Crystal  Space group  System  Method  Result
Sc$_{2}$HfZn  P4/mmm, No. 123  -  BLYP  density of states N(E) averaged over approximately E$_{F}$ ± 0.2 eV 1.121 states/eV per atom; mean magnitude of the group velocity on the Fermi surface 2.108 10⁵ m/s
beta-CuCNS  P6$_{3}$mc, No. 186  under biaxial strain of -0.5% in the (10$\bar{1}$0) plane  DFT (r2SCAN)  static k value 5.3